[BLYP] LaYInGa (space group P4mm) (remark: doubtful: it includes the strain energy of another functional's geometry): E_f = -0.49 eV per atom
[rVV10] monoclinic ordered InSbSe1.5Te1.5 (space group C2/m, #12): E_f = -0.24 eV per atom
[hybrid DFT (HSE06)] orthorhombic ordered Mg0.5Zn0.5Te (space group Pnma, #62): E_f = -0.73 eV per atom
[PET-MAD-S 1.6+D3(BJ) (machine-learned potential)] monoclinic ordered InSe0.75S0.25 (space group Pm, #6), 2D slab, 1 layer: E_f = -0.63 eV per atom